First-principles data

| Formula | System | Functional | Remark | Harmonic frequency [cm^-1] |
|---|---|---|---|---|
| OH-terminated amorphous SiO2 (4.1 OH nm⁻²) | band of the N-C stretch of CH2 bonded to C and N (mixed with the N-C stretch of CH3 bonded to N; one mode per cell) at the reacting site before the step O-H* + (O)2Hf(NEtMe)2* → (O)3Hf(NEtMe)* + HNEtMe (earlier: Hf(NEtMe)4 binds at O-H and loses NEtMe as HNEtMe, then the grafted group loses NEtMe as HNEtMe to another O-H), lateral cell size 1.5 nm² | rev-vdW-DF2 | such values missed their lab check in r2SCAN+rVV10; one small patch, and a learned potential made the glass | 1131 |
| NH2/NH-terminated β-Si3N4(0001) (6.0 NH2 nm⁻², 6.0 NH nm⁻²) | band of the scissor of NH2 bonded to Si (one mode per cell) at the reacting site before the step N-HfCl2(NH2)* + NH3 → N-HfCl(NH2)2* + HCl (earlier: HfCl4 binds at N-H and loses Cl as HCl, then NH3 replaces the grafted group's Cl with NH2, releasing HCl), lateral cell size 1.5 nm² | PBEsol | such values missed their lab check in r2SCAN+rVV10 | 1535 |
| hydroxylated (-111) face of monoclinic-phase HfO2 with singly coordinated OH at 2.3 nm⁻² and bridging OH at 2.3 nm⁻² | band of the bend of OH bonded to two Hf (the higher in wavenumber of 2 such; one mode per cell) at the reacting site after the step O-H* + MoF6 → O-MoF5* + HF, lateral cell size 1.3 nm² | PBEsol | such values missed their lab check in r2SCAN+rVV10; other bonds also changed, which the equation doesn't show; the product may have lower forms | 1124 |
| OH-terminated amorphous InGaZnO4 (6.9 OH nm⁻²) | band of the O-H stretch of weakly hydrogen-bonded OH bonded to Ga (one mode per cell) at the reacting site before the step O-GaMe2* + H2O → O-GaMe(OH)* + CH4 (earlier: GaMe3 binds at O-H and loses Me as CH4), lateral cell size 1.2 nm² | rev-vdW-DF2 | such values missed their lab check in r2SCAN+rVV10; one small patch, and a learned potential made the glass | 3653 |